Calculated properties

| formula | symmetry | case | method | remark | result |
|---|---|---|---|---|---|
| C | Fd-3m | Be on C's site next to a vacancy of C, in its lowest form at each charge | HSE | - | E(-/2-) - E_VBM 2.72 eV; shift per unit pressure of the (-1/-2) defect level measured from the valence band edge, E_T − E_V 6 meV/GPa; pressure coefficient of the depth of the (-1/-2) charge transition level below the conduction band edge -1 meV/GPa |
| AlH2(acac) adsorbed on Al-terminated Ni2Al3(10-11) | - | acac: acetylacetonate | rev-vdW-DF2 | this method missed its lab check on binding energies; a bond is so stretched that an adsorbate may be little more than its pieces | harmonic-oscillator adsorption free energy at 10 Pa, 200 °C -1.48 eV; harmonic-oscillator adsorption free energy at 10 Pa, 300 °C -1.16 eV; harmonic-oscillator adsorption free energy at 10 Pa, 400 °C -0.84 eV |
| Co diffusing along the Σ11 (332)[1-10] STGB of fcc Cu | - | - | GGA-PBEsol | the same calculation in r2SCAN missed its lab check | E(substitutional Co) − E(most stable Co state there) 0.00 eV; energy difference between the substitutional Co–vacancy pair on Cu sites and the most stable state of Co there 0.67 eV; ΔE of the Co interstitial or interstitialcy vs. the most stable Co configuration there 0.94 eV |
| amorphous Al2O3/amorphous InGaZn4O7 heterostructure | - | Zn atom (bonded to 1 N at 1.90 Å and 3 O at 1.96 to 2.18 Å; bonded to the added N; 0.1 Å into the amorphous Al2O3 from the interface) at an O vacancy with 2 N in place of 2 O beside it (charge 0; 0.7 Å into the amorphous Al2O3 from the interface) in a stack | r2SCAN ΔSCF on HSE06 geometries | atoms' shifts narrowly missed their lab check; one small model of the interface; includes a wider rearrangement of the stack; atoms move off their sites | XPS binding-energy shift of Zn 2p from the same atom's defect-free value 0.19 eV |
| uncovered (111) face of rhodium | - | Cl atom (bonded to 3 Rh of the surface) of reacted SiHCl3 (split into Cl2Si (on Rh), H (on Rh) and Cl (on Rh)), coverage = 1.01/nm2 | r2SCAN ΔSCF on r2SCAN+rVV10 geometries | its lab check passed, but had no case like this; other products may be lower | Cl 2p3/2 core-level binding energy relative to E_F (calibrated against one experimental peak) 198.60 eV |
| amorphous In-Ga-Zn-O (In:Ga:Zn = 3:2:1) | - | O atom (bonded to 3 In; 3.43 Å from the defect) at an O vacancy (charge +2; the missing O was bonded to 1 In, 2 Ga and 1 Zn; nearest metals In at 2.3 Å, Zn at 2.4 Å, Ga at 2.6 Å, Ga at 2.7 Å and Ga at 3.1 Å) | HSE06 on r2SCAN geometries | such values missed their lab check; a learned potential made the glass | C_Q(¹⁷O) 5.60 MHz |
| gaseous Hf(SiH3)(NMe2)3 | - | name: tris(dimethylamido)(silyl)hafnium | ωB97M-V//ωB97X-D3(BJ) | the ion is at best metastable | Hf 5d component of the MO hosting the attached electron after geometry relaxation of the anion 70 %; H 1s component of the MO hosting the attached electron after geometry relaxation of the anion 9 %; excess-electron orbital weight outside the occupied free-atom shells (relaxed anion) 10 %; √⟨r²⟩ of the excess-electron orbital at the anion's equilibrium structure 2.0 angstrom |
| parallel bilayer of Sb2Te3 in AbCaB AbCaB stacking | - | registry given bottom first, anions in caps | r2SCAN+rVV10 | not checked against measurements | energy relative to AbCaB CaBcA stacking 24.24 meV per unit cell |
| Si vacancy near the SiO2 interface on both polar faces of 4H-SiC (model 4) | - | 1.3 Å into the 4H-SiC from interface 2, the C face, (000-1), of 4H-SiC against SiO2, at a site bonded to 4 C, Fermi level at the VBM of 4H-SiC, against Si | r²SCAN | one site in one model; the defect moves or rebonds away from this site; includes a wider rearrangement of the stack; its rebonding leaves an atom further out short of a bond; not checked against measurements | formation energy (q = 0) 3.98 eV |
| ZrHfO4 | Pc | vacancy–vacancy complex (v_Zr–v_O), O site, CN = 2 Hf + 1 Zr, ⟨d⟩ = 2.11 Å, M = 1 μB (q = +1) and 0 μB (q = 0), metastable geometry for q = 0 | HISS | this method missed its lab check | E(+/0) - E_VBM 2.08 eV; E_CBM - E(+/0) 4.42 eV |
| alpha-phase Al2O3 with a clean exposed (1-102) plane | - | ordered monolayer of the sulfonic acid C8H18O3S (R-SO3H → RSO3* + H*, R = octyl, H* on a surface anion) | rev-vdW-DF2 | not checked against measurements; a small difference, which magnifies errors | ΔE_rxn per additional molecule for a coverage change from 2.74 to 4.11 nm⁻² (exothermic if negative) -4.2 eV |
| Al2O3/4H-SiC(0001) interface | - | O atom (bonded to 4 Al at 1.84 to 2.20 Å; 4.3 Å from the defect's centre; 3.1 Å into the amorphous Al2O3 from the interface at the Si face (0001) of 4H-SiC) at an O vacancy (charge +2; 5.3 Å into the amorphous Al2O3 from the interface at the C face (000-1) of 4H-SiC) in a stack | PBEsol ΔSCF on HSE06 geometries | atoms' shifts narrowly missed their lab check; one small model of the interface; includes a wider rearrangement of the stack | final-state (screening) contribution to the O 1s binding energy shift relative to the same atom in the defect-free structure -0.24 eV |
| AlIr | Pm-3m | vacancy-assisted Cu migration, Ir-site substitutional–vacancy pair, vacancy also on the Ir site | PBEsol on r2SCAN geometries | not checked against measurements; an upper bound; activation energies built on it missed their lab check | E_m (3D) 4.43 eV; maximum saddle-point energy of the dopant-moving jumps, with the lowest dopant–vacancy pair as zero 1.69 eV |
| interstitial H near the interfaces of the ZrO2/SiO2 stack on Si(001) | - | 0.4 Å into the amorphous ZrO2 from interface 2, the first interface of SiO2 with ZrO2, bonded to 1 O at charge +1, bonded to 2 Zr at charge -1, Fermi level at the VBM of Si, against H2 molecules | r²SCAN | one site in one model; the H stays a proton, with its electrons on the stack's own atoms; not checked against measurements | formation energy (q = 0) 1.22 eV |
| uncovered (111) face of iridium | - | C atom (bonded to N and 3 C) of intact adsorbed Ta(NtBu)(NEt2)3, coverage = 0.63/nm2 | RPBE ΔSCF on r2SCAN+rVV10 geometries | not checked against measurements | core-level C 1s binding-energy shift (relative to C bonded to N and 3 C in gaseous Ta(NtBu)(NEt2)3, after adding the adsorbate-free surface's work function) 0.41 eV |
| layered hexagonal AlN (layers constrained to be planar) doped with 18.8% Be on the cation sublattice and charge-compensated by 6.25% vacancies on the N sublattice | - | no applied stress, one SQS realization with cell contents Al39Be9N45 | r2SCAN+rVV10 | not checked against measurements | a lattice parameter 3.266 angstrom; cell length c 4.077 angstrom |
| dried amorphous SiO2, with strained, exposed Si and 1.4 free OH per nm² | - | reaction O-H* + Si2Cl6 → O-Si(SiCl3)Cl2* + HCl (first ligand exchange; SiCl3 = trichlorosilyl), 1.45 nm² cell | HSE06-D3(BJ)//r2SCAN+rVV10 with a CCSD(T) cluster correction | r2SCAN+rVV10 missed its lab check on barriers; includes a rearrangement after desorption; may bind too strongly, as part of the slab is held; one patch of a glass that a learned potential made | overall barrier height including desorption, max(E_j − E_i) over all states i and later states j 1.06 eV |
| supported Ni cluster (6 atoms) on clean TiO2(110) in the rutile structure | - | unreacted adsorbed state | GGA-PBEsol | the same calculation in r2SCAN+rVV10 missed its lab check; depends on the slab's thickness | energy of the heaped or upright form relative to the flat-lying form -0.26 eV |
| TiB2 | P6/mmm | structure type AlB2, tensile axis ∥ [2-1-10], other σ_ij = 0 | r²SCAN | past the first instability in r2SCAN | transverse strain perpendicular to the loading direction and to [0001] at 20% tensile strain -0.9 %; transverse strain perpendicular to the loading direction and to [0001] at 22.5% tensile strain -1.1 %; transverse strain perpendicular to the loading direction and to [0001] at 25% tensile strain -1.3 %; transverse strain perpendicular to the loading direction and to [0001] at 27.5% tensile strain -1.4 %; transverse strain perpendicular to the loading direction and to [0001] at 30% tensile strain -1.6 %; transverse strain perpendicular to the loading direction and to [0001] at 32.5% tensile strain -1.9 % |
| amorphous In-Ga-Zn oxide (In:Ga:Zn = 2:1:2) | - | Zn atom (neighbours O at 1.87, 1.94 and 2.01 Å; H at 1.62 Å; nearest metal Zn at 2.70 Å; 1.62 Å from the defect) at an O vacancy holding two H (charge 0; as two H on metals; the missing O was bonded to 2 In and 1 Zn; nearest metals Zn at 2.0 Å, In at 2.1 Å, Zn at 2.9 Å, In at 3.1 Å and Zn at 3.4 Å) | r²SCAN | such values missed their lab check; a learned potential made the glass; includes a lasting rearrangement of the glass | zinc-67 quadrupolar coupling C_Q 12.1 MHz; EFG asymmetry parameter η 0.17 |
| amorphous In-Ga-Zn oxide (In:Ga:Zn = 2:1:3) | - | O atom (bonded to 1 In and 2 Ga; 2.53 Å from the defect) at interstitial H (charge -1; as H on metal; nearest metals Zn at 1.7 Å, Ga at 1.8 Å, In at 2.6 Å, Ga at 3.0 Å and Zn at 3.0 Å) | LAK on r2SCAN geometries | such values missed their lab check; a learned potential made the glass; usually not the lowest form at this charge | C_Q(¹⁷O) 4.16 MHz |
| splitting of surface-bound N2H4 into 2 surface-bound NH2 fragments on the (0001) face of ruthenium already carrying 2.9 PF3 per square nanometer | - | surface cell area 1.02 nm² | RPBE//rev-vdW-DF2 | not checked against measurements | energy change of the surface reaction, each species adsorbed on its own -1.45 eV |
| MgO | Fm-3m | F on O's site next to Sc on Mg's site, charge +1, spin 1/2, about C2v symmetry, nucleus: O with 5 Mg at 2.04 to 2.12 Å and 1 Sc at 2.16 Å, 2.16 Å from the atom with the most spin | HSE | - | smallest-magnitude principal value of the ¹⁷O hyperfine tensor 5.67 MHz; oxygen-17 hyperfine interaction tensor eigenvalue with the middle absolute value 5.93 MHz; largest-magnitude principal value of the ¹⁷O hyperfine tensor -7.80 MHz; core-polarisation term of the isotropic ¹⁷O HFCC 2.28 MHz |
| aqueous cleavage of the Si-O bond of Si(C(CH3)3)(OH)2-OSiH3 (a cluster model of a low-k film or a silane's monolayer) by water (helped by H3PO4) | - | 3 extra explicit H2O, [etchant] = 1 M, associative pathway | ωB97M-V/SMD//B3LYP-D4 | this method missed its lab check | ΔE‡_elec(gas) contribution to ΔG‡ (25 °C) 78.0 kJ/mol; continuum solvation contribution to the Gibbs energy of activation at 25 °C -41.8 kJ/mol; ZPE part of the Gibbs barrier (25 °C) 17.8 kJ/mol; thermal enthalpy component of the free energy barrier at 25 °C -2.6 kJ/mol; entropy term (-TΔS) of the free energy barrier at 25 °C 63.5 kJ/mol |